According to r2SCAN meta-GGA, intermetallic Ba2Bi [I4/mmm] has a heat of formation of -0.99 eV per atom.